Simulation summary

With r²SCAN molecular dynamics, we obtain for the recoil ejection of Si(OH)2 from the surface of α-quartz SiO2(0001) with 9.7 geminal silanols per nm² (Si(OH)2 with 2 Si-O bonds to the surface given a translational kick straight out along the normal, its Si starting 1.00 Å under the highest atom, in a 1.44 nm² cell at 0 K) (remark: not checked against measurements; may be off, as the trajectory didn't conserve energy well) an est. post-escape outward K.E. of SiO(OH)2 (recoil energy 17.04 eV) of 0.17 eV.